Q: What does r2SCAN give for an O atom (bonded to 1 In, 1 Ga and 1 Zn; 3.02 Å from the defect) at an O vacancy holding one H (charge -1; as H on metal; the missing O was bonded to 1 In, 1 Ga and 1 Zn; nearest metals Zn at 1.7 Å, In at 2.0 Å, Ga at 2.6 Å, Ga at 3.4 Å and Ga at 3.6 Å) in amorphous InGaZnO$_4$ quenched at 3 K/ps (remark: such values missed their lab check; a learned potential made the glass; metals trap two of the electrons, and in HSE06 such forms are almost never as stable as charge +1)?
A: The C_Q(¹⁷O) is 5.36 MHz and the EFG asymmetry parameter η is 0.76.

Task: estimate the LAK on r²SCAN geometries result for an O atom (bonded to 3 In and 1 Ga; 2.89 Å from the defect) at interstitial H (charge -1; as H on metal; nearest metals Ga at 1.6 Å, In at 2.1 Å, In at 2.9 Å, Zn at 3.4 Å and Ga at 3.7 Å) in amorphous In-Ga-Zn-O (In:Ga:Zn = 2:1:3) (remark: such values missed their lab check; a learned potential made the glass; usually not the lowest form at this charge; includes a lasting rearrangement of the glass).
Answer: C_Q(¹⁷O) 3.21 MHz

Q: What does LAK on r²SCAN geometries give for an O atom (bonded to 1 Ga and 2 Zn; 3.60 Å from the defect) at an O vacancy holding two H (charge +2; as one H on metal and a hydroxyl; the missing O was bonded to 1 Ga and 3 Zn; nearest metals Ga at 1.7 Å, Zn at 2.1 Å, Zn at 2.1 Å, Zn at 2.3 Å and Zn at 3.4 Å) in amorphous Ga-Zn oxide (Ga:Zn = 1:5) (remark: such values missed their lab check; a learned potential made the glass)?
A: The C_Q(¹⁷O) is 4.60 MHz.

Q: What does r2SCAN give for an O atom (bonded to 2 In, 1 Ga and 1 Zn; 3.19 Å from the defect) at an O vacancy holding one H (charge +1; as H on metal; the missing O was bonded to 1 In and 2 Ga; nearest metals Ga at 1.9 Å, Ga at 2.2 Å, In at 2.8 Å, In at 3.4 Å and In at 3.5 Å) in amorphous In-Ga-Zn-O (In:Ga:Zn = 3:1:1) (remark: such values missed their lab check; a learned potential made the glass)?
A: The C_Q(¹⁷O) is 3.31 MHz and the EFG asymmetry parameter η is 0.70.